DFT results

r2SCAN+U predicts that the chromium(III) tetraphosphate(110) surface (P2$_1$/c, monoclinic) has a surface energy γ of 1.03 J/m2.